DFT results

## L12 ZrPt$_{3}$
r²SCAN results
mean density of states in a window of roughly ±0.2 eV centred on E$_{F}$: 0.150 states/eV per atom
Fermi velocity averaged over the Fermi surface: 3.976 10⁵ m/s

## Sn2Pb2S2TeSe (Pm)
GW (G₀W₀@PBEsol) results
calculated band gap: 0.96 eV

## SrCu$_{2}$Te$_{2}$ (I4/mmm)
optPBE-vdW results
mean atomic volume: 25.1 A^3/atom

## Nb$_{3}$AsP$_{2}$ (Fdd2)
PBEsol results
K$_{0}$: 194 GPa